Al2Ga2PSb3 (Amm2, no. 38) / r2SCAN / highest Gamma-point phonon wavenumber of the calculated cell 383.1 cm^-1
Al5P4Sb(100) surface (I-4, no. 82), 8.8 Å thick / HSE06 / conduction band minimum below the vacuum level 4.4 eV
calcium bismuth arsenide (Ca2BiAs) (P4/mmm, no. 123), Pb_Bi center, substitution level 1/8 / PET-OMat-S (machine-learned potential) / energy of substitution 0.3 eV
Rb2KRhCl6 (P-3m1) / PBEsol / formation energy -1.5 eV atom⁻¹
PtPd5Ag4 (P4/mmm), Li substituting for Pd (site 1 of 3), 1 in 20 / PBEsol / energy of substitution -0.9 eV
In3GeO6 (Cmc2_1, no. 36), neutral Vac_O center (site 1 of 4), supercell of 40 atoms / r2SCAN / largest atomic shift in the host crystal 0.625 angstrom
La2YAg6Al6 intermetallic (Fmmm, no. 69) / PBEsol / average volume per atom 20 Å^3/atom
hafnium zirconium nitride (Hf5Zr2N2) (C2/m, no. 12), B_N center, substitution level 1/8 / PBEsol / mean density of states in a window of roughly ±0.4 eV centred on E_F 0.887 states/eV per atom
ilmenite-type ZnTiO3, Na_Ti center, substitution level 1/8 / r2SCAN / energy of substitution 10.8 eV
Sr6IrRh intermetallic (Amm2, no. 38), neutral Vac_Sr center (site 4 of 4), relative to the pure elements, supercell of 24 atoms / PET-OMAD-S (machine-learned potential) / formation energy 1.4 eV
Ti2AlSn intermetallic (P4/mmm, no. 123), neutral C_i center, supercell of 32 atoms / r2SCAN / mean density of states in a window of roughly ±0.4 eV centred on E_F 0.662 states/eV per atom
Ba3Pb5 intermetallic (Cmcm, no. 63) / PBEsol / mean density of states in a window of roughly ±0.4 eV centred on E_F 0.491 states/eV per atom
MgY2Sc intermetallic (P4/mmm, no. 123), (110) surface, 9.9 Å thick / LDA / mean density of states in a window of roughly ±0.2 eV centred on E_F 1.812 states/eV per atom
NaAgTl2F6 (R3), O substituting for F (2-fold site), 1 in 18 / optB88-vdW (remark: doubtful: it includes the strain energy of another functional's geometry) / energy of substitution 2.6 eV
ScNi2B2C, (100) film, about 8 Å thick (on the ordered crystal's own axes), with Co for the outermost Ni / PBEsol / average nearest-neighbor distance ⟨d_NN⟩ 1.795 angstrom / vertical height h between the lowest and highest atoms 6.750 angstrom / d_NN between a substituted site and the rest of the film 1.992 angstrom
BeCd2SeTe2 (I-4m2, no. 119), Al_Be center, substitution level 1/5 / WC / computed largest spacing between adjacent energy levels near the Fermi level 0.766 eV / computed energy gap between occupied and unoccupied states 0.000 eV
Ca5Ag2Al intermetallic (Fmmm, no. 69), neutral Vac_Al center, relative to the pure elements, supercell of 32 atoms / rev-vdW-DF2 (remark: doubtful: it includes the strain energy of another functional's geometry) / formation energy 1.2 eV
vanadium palladium nickel germanide (VPd2NiGe2) (P2_1/m, no. 11), (100) surface, 18.6 Å thick / HSEsol / computed bandgap 0.0 eV
Sc4RhZnGa2 (R-3m), neutral Ga vacancy, 32-atom cell / r2SCAN / mean radial displacement of the defect's first coordination shell (positive outward) -0.092 angstrom / largest atomic shift in the host crystal 0.178 angstrom
Rh3Cu (P-6m2), (11-20) surface, 8.0 Å film / PBEsol / mean density of states in a window of roughly ±0.2 eV centred on E_F 1.443 states/eV per atom
Hf2Au3 intermetallic (P4/nmm, no. 129) / TM (remark: doubtful: it includes the strain energy of another functional's geometry) / formation energy -0.5 eV atom⁻¹
La5YIn6 intermetallic (C2/m, no. 12), neutral Vac_La center (site 1 of 3), supercell of 24 atoms / r2SCAN / largest atomic shift in the host crystal 0.643 angstrom
Mg5Rh4Bi intermetallic (P4/mmm, no. 123), Ni_Rh center (14-fold site), substitution level 1/16 / r2SCAN / unit-cell edge length a 3.187 angstrom / unit-cell edge length c 16.58 angstrom / average bond length at the dopant site (14 nearest neighbors) 2.875 angstrom / ΔV_atom/V_atom -0.206 %
Ge2Si3C3 (Pm, no. 6) / PBEsol / mean density of states in a window of roughly ±0.4 eV centred on E_F 0.173 states/eV per atom
Nb2S (P4/nmm), (100) surface, 8.3 Å film / r2SCAN / electron work function 4.1 eV
Pd2NiAu3Sn6 intermetallic (C2/m, no. 12) / MACE-MPA-0 (machine-learned potential) / bulk modulus K 85 GPa
Ba3Ag4Sn2 intermetallic (C2/m, no. 12) / LDA / mean density of states in a window of roughly ±0.2 eV centred on E_F 0.658 states/eV per atom
rubidium platinum arsenide (Rb4PtAs2) (R-3m, no. 166), (11-20) surface, 5.8 Å thick / MS-B86bl / electron work function 1.2 eV
manganese iridium cobalt germanide (MnIrCoGe) (F-43m, no. 216), Fe_Ir center, substitution level 1/8 / r2SCAN / unit-cell edge length a 5.891 angstrom / average bond length at the dopant site (8 nearest neighbors) 2.465 angstrom / ΔV_atom/V_atom -1.654 %
Mg3In intermetallic (P6_3/mmc, no. 194), Pb_In center, substitution level 1/12 / rVV10 / mean density of states in a window of roughly ±0.4 eV centred on E_F 0.440 states/eV per atom
Ti5In3 intermetallic (Cmmm, no. 65), neutral In_i center, supercell of 32 atoms / PBEsol / mean density of states in a window of roughly ±0.4 eV centred on E_F 1.128 states/eV per atom
potassium sodium gold arsenide (KNa2Au3As2) (R-3m, no. 166) / HSE06 / computed largest spacing between adjacent energy levels near the Fermi level 0.575 eV / computed energy gap between occupied and unoccupied states 0.575 eV